First-principles data

1. Hf$_{2}$ZrSe$_{6}$ in P-3m1, P substitutional on Se (site 1 of 3), substitution level 1/24: PBE+D3(BJ) (remark: doubtful) net spin magnetisation per cell 0.297 μ_B, largest single-site spin moment (m$_{max}$) 0.021 μ_B
2. nitratine (NaNO$_{3}$), neutral N interstitial, 30-atom host supercell: RPBE net spin magnetisation per cell 1 μ_B, largest single-site spin moment (m$_{max}$) 0.331 μ_B
3. SiO2 in Ima2, N substituting for O (site 3 of 3), 6.25% N: PBEsol net spin magnetisation per cell 1 μ_B, largest single-site spin moment (m$_{max}$) 0.501 μ_B
4. In$_{2}$SbAs in P-4m2, neutral missing Sb atom, 32-atom supercell at +2% (001) epitaxial strain: HSEsol net spin magnetisation per cell 1 μ_B, largest single-site spin moment (m$_{max}$) 0.035 μ_B